Q: What does r2SCAN+SOC give for Zn2AgB (space group R3m) (remark: doubtful: it includes the strain energy of another functional's geometry)?
A: The ΔE$_f$ is 0.51 eV per atom.

Q: What does v2-sregTM give for Ag$_3$Cs$_3$P$_2$ (space group R$\bar{3}$m) (remark: doubtful)?
A: The effective mass of electrons is 0.35 m₀.

Q: What does HSE give for In2Ga3P4Sb (space group R3m) (+1.6% biaxial strain in the (0001) plane)?
A: The calculated band-gap energy is 0.33 eV.

Task: estimate the HSE result for SiZrCN (space group R3m).
Answer: D(E) averaged from about 0.2 eV below to about 0.2 eV above E$_F$ 0.211 states/eV per atom and average band velocity magnitude at E$_F$ 7.543 10⁵ m/s